Simulation summary

[r2SCAN] orthorhombic MoW₃ (space group #40) (remark: doubtful): mean density of states in a window of roughly ±0.2 eV centred on E_F = 0.326 states/eV per atom